L12 VRh$_3$, ε = +1.5% along [111], all other strain components zero / GGA-PBEsol / density of states within about 0.2 eV of the Fermi level: 0.599 states/eV per atom / mean Fermi velocity: 4.820 10⁵ m/s / energy relative to the unstrained cell: 5.201 meV/atom / uniaxial stress, positive in tension: 8.205 GPa
La$_2$W$_4$PbSiGe$_2$C$_2$ (I4mm) / GGA-PBEsol / volume: 17.2 Å³ per atom
CuPt-ordered Ga$_2$PAs (R3m) / PET-MAD-S 1.6+D3(BJ) (machine-learned potential) / volume: 21.2 Å³ per atom
SrCaTi$_2$O$_6$ (Imm2) / GGA-PBEsol / calculated smallest direct gap: 2.317 eV
HfTiNbSn (P4mm) / GGA-PBEsol (remark: without LO-TO splitting) / highest zone-center phonon frequency: 247 cm⁻¹
Ag$_3$Al$_5$ (P$\bar{6}$m2) / PET-OMat-S (machine-learned potential) / formation energy: -0.02 eV per atom
CsO (Immm) / GGA-PBEsol / hole mass (harmonic mean over directions): 1.508 m_e
CSi$_3$ (Cmcm) / mTASK / density of states within about 0.2 eV of the Fermi level: 0.052 states/eV per atom
NbW4 (I4/m) / MACE-MPA-0 (machine-learned potential) / formation energy: -0.05 eV per atom
rhombohedral AuBr6Cs (R-3, No. 148) / GGA-PBEsol (remark: doubtful) / static dielectric constant: 11.2
Pb4SSe2Te (R3m) / HSE / formation energy: -0.55 eV per atom
BaS3 (C2/m) / PET-OMat-S (machine-learned potential) / formation energy: -0.95 eV per atom
CdGe$_3$C$_2$ (P3m1), at p = 5 GPa / GGA-PBEsol / density of states within about 0.2 eV of the Fermi level: 0.254 states/eV per atom
AlB$_3$PAs$_3$ (Pm) / HSE / formation energy: -0.06 eV per atom
La2ZnO4 (I4/mmm) / GGA-PBEsol / mean electron effective mass: 0.32 electron masses
Rh$_3$IrAl$_4$ (P4/mmm) / BEEF-vdW / formation energy: -1.05 eV per atom
GeSe (germanium selenide) (P3m1) / HSE / calculated band gap: 0.46 eV [expt.: GeSe (orthorhombic, Pnma): band gap = 1.16 eV]
Sr$_2$SCl$_2$ (R$\bar{3}$m) / r2SCAN+D3(BJ) (remark: doubtful) / hole mass (harmonic mean over directions): 1.263 m_e
SrCaPtCu (F$\bar{4}$3m) / SG4 / density of states within about 0.2 eV of the Fermi level: 0.526 states/eV per atom / mean Fermi velocity: 5.964 10⁵ m/s
BaSrCdP$_2$ (Cmc2$_1$) / HSE (remark: without LO-TO splitting) / highest zone-center phonon frequency: 261 cm⁻¹
CrNiF$_6$ (R$\bar{3}$) / HSE / volume: 12.2 Å³ per atom
In$_5$N$_4$P (R3m) / WC / density of states within about 0.2 eV of the Fermi level: 0.063 states/eV per atom
Hg4SiGe3 (R3m) / MS0 / volume: 26.0 Å³ per atom
trigonal ReS3SeV (P3m1, No. 156) / r2SCAN+D3(BJ) / lowest optical phonon at the zone centre (negative if imaginary): 37.36 cm⁻¹